Calculations on Ta6CrRu (I4/mmm) with r2SCAN+rVV10 yield a formation energy per atom of -0.14 eV atom⁻¹.

Calculations on Sc6IrSb2 (P-62m) with PBEsol yield a formation energy per atom of -0.82 eV atom⁻¹.